crystal, symmetry, case, functional, result
tetragonal Ca3YO3N, "I-42m, no. 121", -, hybrid DFT (HSE06), computed smallest valence-to-conduction band separation at the same k-point 3.30 eV
ZrCoNiAl, F-43m, -, DFT (r2SCAN), ΔHf -0.57 eV per atom
triclinic SrLa3Cr2Ru2O12, "P1, no. 1", -, DFT (r2SCAN), atomic volume 12.1 Å3/atom
NiAs-type CrSb, "P63/mmc, no. 194", -, r2SCAN+rVV10, bulk modulus K 80 GPa
tetragonal CoFeN2, "P-4m2, no. 115", -, DFT (r2SCAN), maximum local magnetic moment 2.74 μ_B; magnetic polarization J 0.29 T; absolute value of the spin polarization at EF 22 %
Li3Ga3N4, R3m, -, DFT (r2SCAN), bulk modulus K 136 GPa
ScH2Cl, P-3m1, (0001) surface, DFT (r2SCAN), valence band maximum below the vacuum level 4.46 eV
hexagonal Hf6RhGa2, "P-62m, no. 189", -, DFT (r2SCAN), computed electronic band gap 0.00 eV
Ti2W3N6, P6322, -, DFT (r2SCAN), magnetic moment 0.00 Bohr magnetons per atom
Zr4C2O3, R-3m, -, DFT (r2SCAN), rigidity modulus 112 GPa; Young's modulus of elasticity 285 GPa
monoclinic NiIrGe2, "C2/m, no. 12", -, DFT (r2SCAN), bulk modulus K 174 GPa
cubic Cs2Ge2O3, "I213, no. 199", -, hybrid DFT (HSE06), magnetic moment 0.00 Bohr magnetons per atom
NaLa2Al3Hf2O12, I41/acd, -, "PBEsol, at the ground state's structure", estimated energy separation from the Ce³⁺ 5d state to the conduction band minimum 0.47 eV
orthorhombic HfCoP, "Pnma, no. 62", -, r2SCAN+rVV10, atomic volume 13.3 Å3/atom
orthorhombic Sc24GeTe12S23, "Pmm2, no. 25", -, HSEsol, mass per unit volume 3.88 g/cm^3
hexagonal Sc3Zr2Sn3(0001), "P63/mcm, no. 193", -, DFT (r2SCAN), ΔE_ads of undissociated CH4 at the r²SCAN level -0.25 eV